{"formula": "LiCrSiO4", "sg": "Imma", "case": "neutral O vacancy", "xc": "r²SCAN+U", "change of the net moment by a vacancy [μB]": 0.00}
{"formula": "NaNbTe₂", "sg": "P6₃/mmc, No. 194", "xc": "DFT (r2SCAN)", "net magnetic moment [μB per atom]": 0.00}
{"formula": "Li₇Pt₂Ag₉Sn₆", "sg": "P3m1, No. 156", "xc": "DFT (r2SCAN)", "density [g/cm³]": 8.07, "energy above competing phases [meV/atom]": 50, "cohesive energy [eV/atom]": 3.11, "states at Fermi level [per eV per atom]": 0.24}
{"formula": "Ca2HgGa", "sg": "Pmc21", "case": "(011) surface", "xc": "DFT (r2SCAN)", "adsorption energy of whole NH3 in r2SCAN [eV]": -0.84}